First-principles data

GaAs:Hf (F-43m, [Hf] = 1.4×10²¹ cm⁻³, 6.25% of the Ga sublattice), without spin-orbit coupling, periodic arrangement of neutral dopant atoms, undoped bulk r2SCAN cell dimensions by LAK on r²SCAN geometries (remark: not checked against measurements) → calculated mean energy of the majority-spin Hf d level in the gap (above the valence band edge) 1.66 eV, calculated bottom of the majority-spin Hf d level in the gap (above the valence band edge) 1.40 eV, calculated top of the majority-spin Hf d level in the gap (above the valence band edge) 1.83 eV, filling of the majority-spin Hf d level in the gap 49 %, share on Hf of the majority-spin Hf d level in the gap 63 %